Simulation summary

Task: estimate the hybrid DFT (HSE06) result for Eu4LiB3N6 in Im-3m.
Answer: calculated E_gap 0.75 eV

Task: estimate the r2SCAN+rVV10 result for NpCrK2Te4 in P2/m.
Answer: Fermi-level density of states 0.20 per eV per atom

Task: estimate the r2SCAN+U+rVV10 result for MnBa2RbCl8 in P-1.
Answer: magnetisation μ0M 0.13 T

Q: What does DFT (r2SCAN) give for SrTe2O6 in P312?
A: The hydrostatic pressure coefficient of the energy gap is 3.3 meV/GPa, the calculated band-gap deformation potential dE_g/d ln V is -0.25 eV, the calculated aV (lowest direct gap) is 0.40 eV and the bulk modulus under hydrostatic loading is 76.1 GPa.

Task: estimate the r2SCAN+rVV10 result for Sb2S6O21 in P-1.
Answer: bulk modulus B0 26 GPa

Q: What does DFT (r2SCAN) give for YFrS4 in P4/nbm?
A: The r2SCAN band gap before spin-orbit correction is 1.39 eV.

Task: estimate the r2SCAN+rVV10 result for C12H8Br2O2S in C2/c.
Answer: minimum carbon–hydrogen bond distance d_min 1.08 angstrom, nearest-neighbour spacing d(C–C) 1.38 angstrom, minimum oxygen–sulfur bond distance d_min 1.44 angstrom and minimum carbon–bromine bond distance d_min 1.90 angstrom

Task: estimate the r2SCAN+rVV10 result for Cs3O in P63/mcm.
Answer: Cs 5p electron count per atom (filled states) 5.9, cesium 5p band centre (filled states only, Fermi level at zero) -10.19 eV, O 2p electron count per atom (filled states) 5.4 and oxygen 2p band centre (filled states only, Fermi level at zero) -1.83 eV

Q: What does hybrid DFT (HSE06) give for AgBa8As5 in I-4?
A: The calculated E_gap is 1.50 eV.

Task: estimate the r2SCAN+U result for CsCoInF6 in Imma.
Answer: average spin moment ms per Co site including the moments it induces 3 Bohr magnetons

Task: estimate the r2SCAN+rVV10 result for Ca2GeSe4 in Ama2.
Answer: energy separation between the two highest valence bands 0.00 eV

Task: estimate the DFT (r2SCAN) result for Sn2PdRhBa in I-4m2.
Answer: atomic volume 25.0 Å^3/atom

Q: What does DFT (r2SCAN) give for Ta2Si in I4/mcm?
A: The real part ε1 of the complex permittivity for 633 nm light is 8.0 and the imaginary part of the dielectric constant at a wavelength of 633 nm is 22.

Q: What does DFT (r2SCAN) give for Pu3ScRb2O12 in C2?
A: The electron effective mass at 22° from the normal to the ab plane is 3.9 m₀, the electron effective mass me* along the b direction is 8.8 m₀ and the conduction-band effective mass along the [10−1] axis is 36 m₀.

Task: estimate the DFT (r2SCAN) result for Pt4Mo5 in I4/mmm.
Answer: nearest-neighbour spacing d(Mo–Mo) 2.70 angstrom and minimum molybdenum–platinum bond distance d_min 2.75 angstrom

Task: estimate the DFT (r2SCAN) result for Ga4Ir2RuCa in R-3m.
Answer: worst-axis ρ0λ 66.7 ×10⁻¹⁶ Ω m²

Task: estimate the DFT (r2SCAN) result for FrBiS2O8 in R-3.
Answer: n-type DOS effective mass 0.90 m₀, effective density of states in the conduction band at 300 K 2.2e+19 per cm³, splitting between the lowest and second-lowest conduction bands 0.26 eV, effective hole mass 10 m₀, density of states effective mass of holes 16 m₀ and VB effective density of states at 300 K 1.6e+21 per cm³

Q: What does DFT (r2SCAN) give for CaNiCu2Ga4 in R-3m?
A: The real part ε1 of the complex permittivity for 633 nm light is -4.1 and the imaginary part of the dielectric constant at a wavelength of 633 nm is 12.

Task: estimate the r2SCAN+rVV10 result for C7H14Cl2N4O2Zn in P-1.
Answer: Zn 3d electron count per atom (filled states) 10, normalized first moment of the occupied Zn 3d projected density of states about the VBM -5.22 eV, C 2p electron count per atom (filled states) 2.6, normalized first moment of the occupied C 2p projected density of states about the VBM -5.49 eV, O 2p electron count per atom (filled states) 4.3 and normalized first moment of the occupied O 2p projected density of states about the VBM -4.58 eV

Q: What does DFT (r2SCAN) give for InPtHf in P-62c?
A: The Drude plasma energy ħΩ_p is 1.55 eV, the root mean square (RMS) electron velocity on the Fermi surface is 2.25 ×10⁵ m/s, the ρ0 × λ is 50.1 ×10⁻¹⁶ Ω m², the smallest principal plasma frequency is 0.99 eV, the largest intraband plasma frequency is 2.29 eV and the ρ0λ along the best axis is 26.2 ×10⁻¹⁶ Ω m².

Q: What does DFT (r2SCAN) give for Na3H2Cl in P-3m1?
A: The mn* parallel to the (001) plane is 0.50 m₀ and the electron m* (∥ c) is 0.91 m₀.

Q: What does DFT (r2SCAN) give for Y6Ge2PS3 in C2/m?
A: The C44 is 76.4 GPa, the C55 is 48.8 GPa, the C66 is 48.0 GPa, the C15 is 14.6 GPa, the C25 is -6.2 GPa and the C35 is -5.0 GPa.

Q: What does r2SCAN+rVV10 give for SrAg2C2O6 in P-3?
A: The energy separation between the two highest valence bands is 0.00 eV.

Q: What does DFT (r2SCAN) give for GaCuLa in C2/m?
A: The C44 is 21.1 GPa, the C55 is 21.1 GPa, the C66 is 33.9 GPa, the C15 is 12.9 GPa, the C25 is 6.5 GPa and the C35 is -0.8 GPa.